formula & symmetry & system & method & n(0) (IPA, with SOC) & independent-particle birefringence in the long-wavelength limit including SOC \\
\hline
Pb2Ti3O8 & C2/m & gap: HSE06, wavelength: 589, thickness: 500 & r²SCAN with spin-orbit coupling, by independent particles and with the shift to HSE06's gap, at long wavelengths & 2.32 & 0.081 \\